Task: estimate the r2SCAN+rVV10 result for an unsupported (111) nanosheet comprising 5 cationic layers of orthorhombic Pca21-Hf0.5Zr0.5O2 (polar axis c, Hf and Zr in alternate planes, with 4 H2O taken up on each face per 45 Å² cell) (remark: not checked against measurements).
Answer: d_avg(OH–cation) for 2-fold coordination at the positive polar surface 2.20 Å, mean atoms-in-molecules (AIM) charge of OH shared by 2 cations on the positively poled face -0.71 e, d_avg(OH–cation) for 3-fold coordination at the positive polar surface 2.29 Å, mean atoms-in-molecules (AIM) charge of OH shared by 3 cations on the positively poled face -0.70 e, avg. H2O–cation bond length (H2O bound to 1 cation, positive polar face) 2.42 Å and mean Bader charge on H2O bonded to 1 cation at the positive polar face -0.01 e

Q: What does r2SCAN+rVV10 give for an unsupported (111) nanosheet comprising 5 cationic layers of orthorhombic Pca21-ZrO2 (polar axis c, with 1 × (NH2⁻ added on the positive face and H⁺ added on the negative face) per 46 Å² cell) (remark: not checked against measurements)?
A: The average cation–OH bond length for 2-fold coordinated OH on the negative polar surface is 2.22 Å and the mean Bader charge of μ_2-OH on the face at the negative end of the polarization is -0.71 e.

Task: estimate the r2SCAN+rVV10 result for a free-standing (111) film of 5 cation layers cut from polar orthorhombic (Pca21) HfO2 (polar axis c, at -1.5% biaxial strain, with 1 × (OH⁻ added on the positive face and H⁺ added on the negative face) per 44 Å² cell) (remark: not checked against measurements).
Answer: d_avg(OH–cation) for 2-fold coordination at the positive polar surface 2.23 Å and mean atoms-in-molecules (AIM) charge of OH shared by 2 cations on the positively poled face -0.68 e

Task: estimate the r2SCAN+rVV10 result for a free-standing (001) film of 6 cation layers cut from β (C2/m) Ga2O3 (indexed on a 12.2 × 3.0 × 5.8 Å cell, 2×1 cell, with 2 NH3 taken up on each face per 37 Å² cell) (remark: not checked against measurements; sensitive to the arrangement of H).
Answer: average bond length of OH bonded to 2 cations on the surface with the lower vacuum level 1.95 Å and mean net charge per OH from Bader analysis (bound to 2 cations, lower-vacuum-level face) -0.69 e

Q: What does r2SCAN+rVV10 give for a free-standing (001) film of 6 cation layers cut from θ (C2/m) Al2O3 (indexed on a 11.8 × 2.9 × 5.6 Å cell, 2×1 cell, with 3 H2O taken up on each face per 34 Å² cell) (remark: not checked against measurements; some molecules are loosely bound and turn easily; sensitive to the arrangement of H)?
A: The mean bond distance of OH bridging 2 cations on the side with the higher vacuum level is 1.85 Å, the mean QTAIM charge of OH bonded to 2 cations at the surface with the higher vacuum energy level is -0.85 e and the mean Bader charge of H2O bound to no cations (at the face with the higher vacuum level) is 0.00 e.